Computed values

PBEsol ΔSCF on r2SCAN+rVV10 geometries run on bare Ir(111), W atom (in C5O5W; bonded to 5 C, and to 3 Ir of the surface) of the adsorbed product of the step W(CO)6 → W(CO)5* + CO*, coverage 0.98 per nm² (remark: its lab check passed, but had no case like this; its calibration, in a metal, may not carry over; the product may have lower forms; less sure for a transition metal in a compound) finished: core-level W 4f7/2 binding energy (from the Fermi level, calibrated to one measured line) = 30.95 eV
r2SCAN ΔSCF on r2SCAN+rVV10 geometries run on pristine tungsten (110) substrate, surface W atom (bonded to 10 W, and to 2 C of the adsorbate; 0.1 Å above the adsorbate-free surface's top heavy atom; one of 2 alike) beside intact adsorbed benzotriazole, at a coverage of 0.88/nm² (remark: its lab check passed, but had no case like this) finished: core-level W 4f7/2 binding energy (from the Fermi level, calibrated to one measured line) = 31.29 eV, core-level W 4f7/2 binding-energy shift (relative to the substrate's own line) = -0.10 eV, initial-state part of the W 4f7/2 shift (relative to the substrate's own line) = 0.04 eV, final-state (screening) part of the W 4f7/2 shift (relative to the substrate's own line) = -0.14 eV
r2SCAN ΔSCF run on Hf0.5Zr0.5O2 (orthorhombic) between two W(001) contacts, W atom (bonded to 1 H at 1.85 Å and 10 W at 2.70 to 3.24 Å; bonded to the added H; 3.1 Å into the electrode from the electrode's outer plane that the polarization points towards) at interstitial H (3.0 Å into the electrode from the electrode's outer plane that the polarization points towards) in a stack (remark: atoms' shifts narrowly missed their lab check; one small model of the interface) finished: core-level W 4f7/2 binding energy (from the Fermi level, calibrated to one measured line) = 31.06 eV, core-level W 4f binding-energy shift (relative to the mean line inside the electrode without the defect) = 0.09 eV